We ran r2SCAN+rVV10 on Rb₂TeSe₄ (space group Cmcm, No. 63) and found that its net moment is 0.0 μB per atom. When TaLuO₄ (space group P2₁2₁2₁, No. 19) (spin polarisation off) is calculated with r²SCAN, the computed least direct gap is 3.53 eV. We ran r²SCAN on wurtzite MgTe and found that its net moment is 0.0 μB per atom. We ran r²SCAN on Sn₄AuK₃ (space group Pmmn, No. 59) and found that its energy of formation is -0.4 eV per atom. We ran r²SCAN on K2NaLiBe2F8 (space group P-3m1) and found that its energy of formation is -3.3 eV per atom. When FeRbSe₂ (space group C2/c, No. 15) is calculated with HSE, the computed least direct gap is 2.34 eV. When AlCu₄K₄F₁₅ (space group P-1, No. 2) is calculated with r²SCAN, the net moment is 0.0 μB per atom. We ran r²SCAN on CaFe2O4-type Dy₂BaO₄ and found that its volume is 16 Å³ per atom. When Zr₂BS (space group R-3m, No. 166) is calculated with r²SCAN, the shear modulus is 102 GPa and the Young's modulus is 248 GPa. When Rb6AlSb3 (space group P21/m) is calculated with r2SCAN+rVV10, the net moment is 0.0 μB per atom. When ordered ZrI₁.₅Br₁.₅ (space group P-62m, No. 189) is calculated with r²SCAN, the volume is 39 Å³ per atom. When RuTi₄Si₃ (space group I4/mcm, No. 140) is calculated with GGA-PBE, the volume is 15 Å³ per atom. We ran r²SCAN on AlNiSc (space group P4₁22, No. 91) and found that its volume is 15 Å³ per atom. We ran r2SCAN+rVV10 on CrCaSiS₄ (space group I-4, No. 82) and found that its net moment is 0.0 μB per atom. We ran r2SCAN+D4 on FeOCl-type TiNI and found that its density is 4.96 g/cm³. We ran r²SCAN on RhMnTe (space group F-43m, No. 216) and found that its volume is 19 Å³ per atom. We ran r²SCAN on ReCrLa₂N₆ (space group Fm-3m, No. 225) (spin polarisation off) and found that its shear modulus is 113 GPa and its Young's modulus is 294 GPa. When TaBaO₃ (space group Pm-3m, No. 221) is calculated with r²SCAN, the net moment is 0.0 μB per atom. When CaBa₅Si₂O₁₀ (space group C2, No. 5) is calculated with r²SCAN, the energy of formation is -3.1 eV per atom. We ran r2SCAN+D4 on YBr (space group R-3m) and found that its largest atomic moment is 0.30 μB, its magnetisation is 0.16 T, its size of the spin polarisation at Fermi level is 78 % and its lead of parallel spins over the best other order is 1 meV per magnetic atom. When PtHfSi (space group Pnma, No. 62) is calculated with r²SCAN, the lowest plasma frequency of any direction is 0.89 eV, the highest plasma frequency of any direction is 1.30 eV, the root-mean-square Fermi velocity is 3.46 10⁵ m/s, the resistivity times mean free path is 162.8 10⁻¹⁶ Ω m², the resistivity times mean free path, along the best axis is 114.5 10⁻¹⁶ Ω m² and the resistivity times mean free path, along the worst axis is 217.7 10⁻¹⁶ Ω m². We ran HSE on Ga₂SrSe₄ (space group I-4, No. 82) and found that its computed least direct gap is 3.13 eV. We ran HSE on TiNaCsO₃ (space group Cmcm, No. 63) and found that its computed least direct gap is 5.29 eV, its density is 4.36 g/cm³ and its energy above competing phases is 12 meV/atom. When ZnBa₂P₂ (space group Ibam, No. 72) is calculated with GW (G₀W₀@r2SCAN), the computed band gap is 1.4 eV. When Fe₄K₂O₇ (space group P-31m, No. 162) is calculated with r2SCAN+rVV10, the computed least direct gap is 1.42 eV. In experiments on Fe4K2O7 (P-31m), the optical gap is 1.44 eV (hexagonal, powder, from absorption edge at 858 nm, UV-visible diffuse reflectance). When Cr₂WSi₆ (space group Fmmm, No. 69) is calculated with r²SCAN, the energy of formation is -0.2 eV per atom. We ran r²SCAN on LiRhGe (space group P4/nmm) and found that its energy of formation is -0.6 eV per atom. We ran r2SCAN+U on KNaNi2O4 (space group P-1) and found that its volume is 11 Å³ per atom. When orthorhombic NiBiO₃ (space group Pnma, No. 62) is calculated with r²SCAN, the net moment is 0.2 μB per atom. We ran rev-vdW-DF2 on SnGeTe2 (space group Pmn21) and found that its energy of formation is -0.2 eV per atom. When TlCe (space group Pm-3m, No. 221) is calculated with r²SCAN, the density is 9.54 g/cm³ and the cohesive energy is 3.45 eV/atom. When CuAgRbF₆ (space group C2/c, No. 15) is calculated with r2SCAN+rVV10, the energy of formation is -1.9 eV per atom.